Simulation summary

- amorphous InGaZnO$_{4}$ cooled from the melt at 270 K/ps, 11 O atoms (those within 4 Å of the defect) at an O vacancy (charge 0; the missing O was bonded to 2 In and 1 Ga; nearest metals Ga at 1.6 Å, In at 1.7 Å, In at 2.5 Å, In at 3.5 Å and In at 3.5 Å): r²SCAN (remark: not checked against measurements; a learned potential made the glass) site-averaged initial-state O 1s CLBE shift relative to the same sites without the defect 0.02 eV